First-principles data

Compound & Symmetry & Method & Remark & Formation energy referenced to the P3121 phases of GeO2 and GeSe2 [meV per atom] \\
\hline
Ge3Se2O4 & P1, no. 1 & HSE06 hybrid DFT & doubtful: the cell and its end members may not have kept one structure & 78.91 \\